[r2SCAN] CrNi9Ti2 (P4/mmm): R(450 nm) = 68 %, R(550 nm) = 65 %, R(633 nm) = 65 %, R(650 nm) = 65 %
[r2SCAN] Y4Rh4Ga (C2/m): R(450 nm) = 51 %, R(550 nm) = 51 %, R(633 nm) = 53 %, R(650 nm) = 54 %
[r2SCAN+rVV10] IrLa4S3 (I4/mmm): R(450 nm) = 33 %, R(550 nm) = 25 %, R(633 nm) = 34 %, R(650 nm) = 34 %
[r2SCAN] AgBPd4 (Immm): R(450 nm) = 57 %, R(550 nm) = 63 %, R(633 nm) = 63 %, R(650 nm) = 63 %